compound; space group; functional; compression modulus [GPa]
V3Mo; Immm; MACE-MPA-0 (machine-learned potential); 213